DFT results

Formula  Case  Functional  Remark  Result
initially adsorbate-free p(2×2) asymmetric-dimer Si(100) slab with F added at an areal density of 13.5 nm⁻²  one impact of a neutral 25 eV Xe atom, along the normal, aimed 0.1 Å from the highest Si atom, closest distance of the line 1.30 Å to F 0.8 Å above the top and 1.50 Å to F 0.6 Å above the top, with the slab at 0 K, depths taken from the host's highest atom, positive beneath, negative above  r2SCAN molecular dynamics  one trajectory, not a mean  nearest-neighbor distance of the projectile at t = 88.8 fs 2.71 angstrom; nearest-neighbor distance of the projectile at t = 130.3 fs 2.80 angstrom; nearest-neighbor distance of the projectile at t = 213.8 fs 2.83 angstrom; nearest-neighbor distance of the projectile at t = 340.7 fs 3.10 angstrom; nearest-neighbor distance of the projectile at t = 466.7 fs 3.70 angstrom; nearest-neighbor distance of the projectile at t = 550.7 fs 3.87 angstrom
initially bare monoclinic HfO2(-111), after adding 10.7 HCl per nm²  one impact of a neutral 25 eV Ar atom, normally incident, aimed 1.65 Å from Cl at depth 1.4 Å and 0.67 Å from H at depth 4.0 Å, substrate temperature 0 K, depths relative to the highest substrate atom, negative above it  r2SCAN molecular dynamics  one trajectory, not a mean  nearest-neighbor distance of the projectile at t = 36.9 fs 2.86 angstrom; nearest-neighbor distance of the projectile at t = 42.9 fs 2.45 angstrom; nearest-neighbor distance of the projectile at t = 79.1 fs 1.85 angstrom; nearest-neighbor distance of the projectile at t = 183.7 fs 1.98 angstrom; nearest-neighbor distance of the projectile at t = 365.9 fs 2.92 angstrom; nearest-neighbor distance of the projectile at t = 504 fs 3.68 angstrom